Computed values

MnP-type NiSi, iridium substituting for nickel
functional: r²SCAN
remark: not checked against measurements
relaxation volume: 6.2 Å³
slope of the formation energy with tensile biaxial strain in the (001) plane: -47 meV/%
slope of the formation energy with tensile strain under uniaxial stress along [100]: -27 meV/%

CuAu-I ordered In₀.₅Ga₀.₅As (space group P4̄m2), arsenic vacancy, ordered phase of the alloy, minimum-energy defect configuration at each q
functional: r²SCAN
remark: not checked against measurements
relaxation volume (charge +1, Fermi level at the valence band top): -8.7 Å³
relaxation volume (charge +1, Fermi level at the conduction band bottom): 6.6 Å³
slope of the formation energy with tensile biaxial strain in the (001) plane (charge +1, Fermi level at the valence band top): 29 meV/%
slope of the formation energy with tensile strain under uniaxial stress along [100] of the tetragonal cell (charge +1, Fermi level at the valence band top, minimum over orientations): -56 meV/%
slope of the formation energy with tensile strain under uniaxial stress along [100] of the tetragonal cell (charge +1, Fermi level at the valence band top, maximum over orientations): 84 meV/%

ferroelectric orthorhombic HfO₂, titanium at an interstitial site, at the energy minimum of the migration path
functional: PBEsol
remark: depends on the cell's size; not checked against measurements
relaxation volume (charge +2, Fermi level at the valence band top): 15.8 Å³
relaxation volume (charge +2, Fermi level at the conduction band bottom): 19.4 Å³

beta-Si₃N₄ (space group P6₃/m), niobium substituting for silicon, lowest-energy configuration for each charge state
functional: HSE06
remark: not checked against measurements
relaxation volume (charge +1, Fermi level at the valence band top): 8.9 Å³
relaxation volume (charge +1, Fermi level at the conduction band bottom): 11.2 Å³
slope of the formation energy with tensile biaxial strain in the (001) plane (charge +1, Fermi level at the valence band top): -183 meV/%
slope of the formation energy with tensile strain under uniaxial stress along [100] (charge +1, Fermi level at the valence band top, minimum over orientations): -91 meV/%
slope of the formation energy with tensile strain under uniaxial stress along [100] (charge +1, Fermi level at the valence band top, maximum over orientations): -26 meV/%

periclase (MgO), complex formed by a magnesium vacancy and sodium substituting for magnesium, lowest-energy configuration for each charge state
functional: HSE06
remark: not checked against measurements
relaxation volume (charge -1, Fermi level at the valence band top): 8.1 Å³
relaxation volume (charge -1, Fermi level at the conduction band bottom): -2.2 Å³

diamond cubic Si, complex formed by oxygen at an interstitial site and oxygen at an interstitial site, lowest-energy configuration for each charge state
functional: HSE06
relaxation volume (charge 0): 20.0 Å³
slope of the formation energy with tensile biaxial strain in the (001) plane (charge 0): -154 meV/%
slope of the formation energy with tensile strain under uniaxial stress along [110] (charge 0, minimum over orientations): -150 meV/%
slope of the formation energy with tensile strain under uniaxial stress along [110] (charge 0, maximum over orientations): 7 meV/%

Al3 Ni1 (space group Pnma), nickel vacancy
functional: r²SCAN
relaxation volume (192-site supercell): -4.0 Å³
distance from the vacant site to the nearest Al atom: 2.33 Å

OsSi (space group Pm-3m), Si on Os's site
functional: r²SCAN
relaxation volume (108-site supercell): 1.8 Å³
Bader charge of the antisite Si atom: 0.18 e

hexagonal La2O3 (space group P-3m1), interstitial N, in the lowest form on its migration path
functional: HSE06
remark: not checked against measurements
relaxation volume (charge +3, Fermi level at the valence band top): 19.0 Å³
relaxation volume (charge +3, Fermi level at the conduction band bottom): 21.6 Å³

4H-SiC (space group P6₃mc), complex formed by a carbon vacancy and chlorine substituting for carbon, lowest-energy configuration for each charge state
functional: r²SCAN
remark: not checked against measurements
relaxation volume (charge +3, Fermi level at the valence band top): 9.6 Å³
relaxation volume (charge +3, Fermi level at the conduction band bottom): 10.7 Å³
slope of the formation energy with tensile biaxial strain in the (001) plane (charge +3, Fermi level at the valence band top): -171 meV/%
slope of the formation energy with tensile strain under uniaxial stress along [100] (charge +3, Fermi level at the valence band top, minimum over orientations): -99 meV/%
slope of the formation energy with tensile strain under uniaxial stress along [100] (charge +3, Fermi level at the valence band top, maximum over orientations): -53 meV/%

theta-CuAl₂ (space group I4/mcm), tin substituting for copper
functional: PBEsol
remark: not checked against measurements
relaxation volume: 19.3 Å³
slope of the formation energy with tensile biaxial strain in the (001) plane: -114 meV/%
slope of the formation energy with tensile strain under uniaxial stress along [100]: -37 meV/%

CsCl-type NiAl, aluminum vacancy
functional: RPBE
remark: not checked against measurements
relaxation volume: -5.6 Å³
slope of the formation energy with tensile biaxial strain in the (001) plane: 36 meV/%
slope of the formation energy with tensile strain under uniaxial stress along [100]: 11 meV/%

bixbyite In₂O₃ (space group Ia3̄), carbon at an interstitial site, at the energy minimum of the migration path
functional: HSE06
remark: a rival form or path lies close; not checked against measurements
relaxation volume (charge +4, Fermi level at the valence band top): 21.9 Å³
relaxation volume (charge +4, Fermi level at the conduction band bottom): 45.7 Å³

Si2 Ti1 (space group Fddd), hafnium substituting for titanium, axes labelled so that c > b > a
functional: r²SCAN
relaxation volume (192-site supercell): 6.6 Å³
distance from the defect atom to the nearest Si atom: 2.61 Å
Bader charge of the Hf defect atom: 1.31 e

wurtzite AlN (space group P6₃mc), complex formed by an aluminum vacancy and hafnium substituting for aluminum, lowest-energy configuration for each charge state
functional: HSE06
remark: not checked against measurements
relaxation volume (charge -2, Fermi level at the valence band top): 10.3 Å³
relaxation volume (charge -2, Fermi level at the conduction band bottom): -3.7 Å³
slope of the formation energy with tensile biaxial strain in the (001) plane (charge -2, Fermi level at the valence band top): -648 meV/%
slope of the formation energy with tensile strain under uniaxial stress along [100] (charge -2, Fermi level at the valence band top, minimum over orientations): -250 meV/%
slope of the formation energy with tensile strain under uniaxial stress along [100] (charge -2, Fermi level at the valence band top, maximum over orientations): -220 meV/%

quartz (SiO₂) (space group P3₂21), cadmium substituting for silicon, lowest-energy configuration for each charge state
functional: HSE06
remark: not checked against measurements
relaxation volume (charge -2, Fermi level at the valence band top): 24.1 Å³
relaxation volume (charge -2, Fermi level at the conduction band bottom): -9.5 Å³
slope of the formation energy with tensile biaxial strain in the (001) plane (charge -2, Fermi level at the valence band top): -108 meV/%
slope of the formation energy with tensile strain under uniaxial stress along [100] (charge -2, Fermi level at the valence band top, minimum over orientations): -76 meV/%
slope of the formation energy with tensile strain under uniaxial stress along [100] (charge -2, Fermi level at the valence band top, maximum over orientations): -3 meV/%

rock-salt TiN, platinum substituting for titanium
functional: PBEsol
remark: not checked against measurements
relaxation volume: 6.3 Å³
slope of the formation energy with tensile biaxial strain in the (001) plane (minimum over orientations): -214 meV/%
slope of the formation energy with tensile biaxial strain in the (001) plane (maximum over orientations): -142 meV/%
slope of the formation energy with tensile strain under uniaxial stress along [100] (minimum over orientations): -119 meV/%
slope of the formation energy with tensile strain under uniaxial stress along [100] (maximum over orientations): -59 meV/%

alpha-Al₂O₃, complex formed by a native oxygen interstitial and carbon substituting for aluminum, lowest-energy configuration for each charge state
functional: r²SCAN
remark: not checked against measurements
relaxation volume (charge +1, Fermi level at the valence band top): 9.5 Å³
relaxation volume (charge +1, Fermi level at the conduction band bottom): 17.4 Å³
slope of the formation energy with tensile biaxial strain in the (001) plane (charge +1, Fermi level at the valence band top): -252 meV/%
slope of the formation energy with tensile strain under uniaxial stress along [100] (charge +1, Fermi level at the valence band top, minimum over orientations): -120 meV/%
slope of the formation energy with tensile strain under uniaxial stress along [100] (charge +1, Fermi level at the valence band top, maximum over orientations): -73 meV/%

wurtzite ZnO (space group P6₃mc), tin at an interstitial site, at the energy minimum of the migration path
functional: HSE06
remark: a rival form or path lies close; not checked against measurements
relaxation volume (charge +2, Fermi level at the valence band top): 28.4 Å³
relaxation volume (charge +2, Fermi level at the conduction band bottom): 33.6 Å³

C (space group Fd-3m), Ag on C's site, in its lowest form at each charge
functional: DD-r²SCAN
relaxation volume (charge 0): 13.8 Å³
slope of the formation energy with tensile biaxial strain in the (001) plane (charge 0): -723 meV/%
slope of the formation energy with tensile strain under uniaxial stress along [110] (charge 0): -358 meV/%

Cu2 O1 (space group Pn3̄m), complex formed by hydrogen at an interstitial site and chlorine substituting for oxygen, lowest-energy configuration for each charge state
functional: HSEsol
remark: not checked against measurements
relaxation volume (charge +1, Fermi level at the valence band top): 8.5 Å³
relaxation volume (charge +1, Fermi level at the conduction band bottom): 12.2 Å³

fcc Al, substitutional iridium atom
functional: RPBE
remark: the same calculation in PBEsol missed its lab check
relaxation volume: -10.4 Å³
slope of the formation energy with tensile biaxial strain in the (111) plane: 53 meV/%
slope of the formation energy with tensile strain under uniaxial stress along [100]: 14 meV/%

zircon-type HfSiO₄, complex formed by a silicon vacancy and fluorine substituting for oxygen, lowest-energy configuration for each charge state
functional: HSE06
remark: not checked against measurements
relaxation volume (charge -3, Fermi level at the valence band top): 10.1 Å³
relaxation volume (charge -3, Fermi level at the conduction band bottom): -1.7 Å³
slope of the formation energy with tensile biaxial strain in the (001) plane (charge -3, Fermi level at the valence band top): -127 meV/%
slope of the formation energy with tensile strain under uniaxial stress along [100] (charge -3, Fermi level at the valence band top, minimum over orientations): -71 meV/%
slope of the formation energy with tensile strain under uniaxial stress along [100] (charge -3, Fermi level at the valence band top, maximum over orientations): -50 meV/%

Al3 Ni2 (space group P3̄m1), ruthenium substituting for aluminum, Wyckoff position 1a of Al
functional: r²SCAN
remark: it's magnetic in only some functionals
relaxation volume (180-site supercell): 2.6 Å³
distance from the defect atom to the nearest Ni atom: 2.46 Å
Bader charge of the Ru defect atom: -0.44 e
local magnetic moment of the Ru defect atom along the cell's: 1.37 μB

zinc-blende GaP (space group F-43m), vacancy of Ga next to a vacancy of P, in its lowest form at each charge
functional: r²SCAN
remark: not checked against measurements
relaxation volume (charge -2, Fermi level at the valence band top): -21.7 Å³
relaxation volume (charge -2, Fermi level at the conduction band bottom): -15.5 Å³
slope of the formation energy with tensile biaxial strain in the (001) plane (charge -2, Fermi level at the valence band top, minimum over orientations): 109 meV/%
slope of the formation energy with tensile biaxial strain in the (001) plane (charge -2, Fermi level at the valence band top, maximum over orientations): 190 meV/%
slope of the formation energy with tensile strain under uniaxial stress along [110] (charge -2, Fermi level at the valence band top, minimum over orientations): 49 meV/%
slope of the formation energy with tensile strain under uniaxial stress along [110] (charge -2, Fermi level at the valence band top, maximum over orientations): 137 meV/%

monoclinic ZrO₂ (space group P2₁/c), complex formed by hydrogen at an interstitial site and nitrogen substituting for oxygen, lowest-energy configuration for each charge state
functional: DD-r²SCAN
remark: the pair may not be bound; not checked against measurements
relaxation volume (charge -2, Fermi level at the valence band top): 7.7 Å³
relaxation volume (charge -2, Fermi level at the conduction band bottom): 7.1 Å³
slope of the formation energy with tensile biaxial strain in the (001) plane (charge -2, Fermi level at the valence band top): -163 meV/%
slope of the formation energy with tensile strain under uniaxial stress along [100] (charge -2, Fermi level at the valence band top): -146 meV/%

rutile SnO2 (space group P42/mnm), Ga on Sn's site next to interstitial H, in its lowest form at each charge
functional: r²SCAN
remark: not checked against measurements
relaxation volume (charge 0): -2.5 Å³
slope of the formation energy with tensile biaxial strain in the (001) plane (charge 0): 2 meV/%
slope of the formation energy with tensile strain under uniaxial stress along [100] (charge 0, minimum over orientations): -23 meV/%
slope of the formation energy with tensile strain under uniaxial stress along [100] (charge 0, maximum over orientations): 24 meV/%

beta-Ga₂O₃ (space group C2/m), complex formed by an oxygen vacancy and carbon substituting for oxygen, lowest-energy configuration for each charge state
functional: HSE06
remark: not checked against measurements
relaxation volume (charge 0): 10.4 Å³
slope of the formation energy with tensile biaxial strain in the (001) plane (charge 0): -173 meV/%
slope of the formation energy with tensile strain under uniaxial stress along [100] (charge 0): -74 meV/%

Si1 Ti1 (space group Pnma), nitrogen at an interstitial site, N at its preferred site, with 4 Ti and 2 Si in its coordination shell
functional: r²SCAN
remark: rough, from a coarse k-mesh
relaxation volume: 5.6 Å³

wurtzite GaN, antimony substituting for gallium, lowest-energy configuration for each charge state
functional: DD-r²SCAN
remark: not checked against measurements
relaxation volume (charge +1, Fermi level at the valence band top): 9.3 Å³
relaxation volume (charge +1, Fermi level at the conduction band bottom): 15.3 Å³
slope of the formation energy with tensile biaxial strain in the (001) plane (charge +1, Fermi level at the valence band top): -188 meV/%
slope of the formation energy with tensile strain under uniaxial stress along [100] (charge +1, Fermi level at the valence band top): -63 meV/%

bcc Ta, boron at an interstitial site, at the energy minimum of the migration path
functional: r²SCAN
remark: the same calculation in PBEsol missed its lab check
relaxation volume: 10.1 Å³

face-centered cubic Rh, complex formed by a vacancy and a substitutional zirconium atom, at the energy minimum of the migration path
functional: PBEsol
remark: this method missed its lab check
relaxation volume: 1.0 Å³